Computed values

amorphous InGaZnO4 with 6.9 OH per nm², surface Ga atom (bonded to H and 3 O; 1.0 Å below the adsorbate-free surface's top heavy atom) beside reacted SiH(NMe2)3 (split into C6H18N3Si (on O) and H (on Ga)), coverage 0.86 per nm² by HSE06 ΔSCF on r²SCAN+rVV10 geometries (remark: its lab check passed, but had no case like this; one small patch, and a learned potential made the glass; the surface is metastable, as it has a lower form; its calibration, in a metal, may not carry over; other products may be lower) => BE(Ga 2p3/2) relative to E_vac of the surface prior to adsorption (single-line experimental calibration) 1122.05 eV